Within HSE06, dicesium zinc tetrachloride (Cs2ZnCl4) (I4/mmm) is found to have an average volume per atom of 32 Å³ per atom.
Be2FrBO3F2 (R32) was studied in PET-MAD-S 1.6+D3(BJ) (machine-learned potential), where its lowest ω_opt(Γ) (< 0 if imaginary) equals 62.95 cm-1.